DFT results

At the DFT-PBE level, rhombohedral AlOs5Zr3 in R-3m shows a net moment of 0.00 μB/atom.